Calculated properties

formula	system	method	remark	mean adsorption energy per H atom relative to gaseous ½ H2, negative if exothermic [eV]
Pd(111) covered with a layer of atomic H	10.1 H atoms/nm²	RPBE on rescaled rev-vdW-DF2 geometries	the same calculation in rev-vdW-DF2 missed its lab check on pure metals	-0.39
Ru(10-10) covered with a layer of atomic H	10.1 H atoms/nm²	BEEF-vdW on rescaled rev-vdW-DF2 geometries	the same calculation in rev-vdW-DF2 missed its lab check on pure metals	-0.37